- amorphous Si3N4 surface with 4.3 NH2 and 4.3 NH groups per nm², surface N atom (bonded to 2 H and Si, and to Hf of the adsorbate; 0.1 Å above the adsorbate-free surface's top heavy atom) beside reacted HfI4 (split into HfI3 (on N) and I (on Si)), surface coverage 0.86 nm⁻²: HSE06 ΔSCF on r²SCAN+rVV10 geometries (remark: its lab check passed, but had no case like this; one small patch, and a learned potential made the glass; the surface is metastable, as it has a lower form; other products may be lower) nitrogen 1s ionisation energy referred to the adsorbate-free surface's vacuum level after calibration against a single measured line 403.19 eV, N 1s chemical shift referenced to the substrate's own N 1s line 2.11 eV